{"formula": "reaction Al(C2H5)(MeCp)* → Al(MeCp)* + C2H5* on Al/Sc-terminated Al3Sc(111)", "xc": "harmonic transition-state theory on rev-vdW-DF2", "remark": "this method missed its lab check on barriers", "base-10 logarithm of the forward reaction rate constant in s⁻¹ at 200 °C": 5.9, "base-10 logarithm of the forward reaction rate constant in s⁻¹ at 300 °C": 7.0, "base-10 logarithm of the forward reaction rate constant in s⁻¹ at 400 °C": 7.8, "log10 of the site-normalized backward rate constant in s⁻¹ at unit coverages, 300 °C": 6.0}